formula  symmetry  system  method  formation energy [eV]
monoclinic Zn3Mg2S5  Cm  Zn_Mg^0 center (site 1 of 2), 30-atom cell, from the pure elements  DFT-PBE  1.2
W3Mo2N5  Cm  neutral Mo vacancy (site 1 of 2), 30-atom cell, from the pure elements  PET-MAD-S 1.6 (machine-learned potential)  -1.6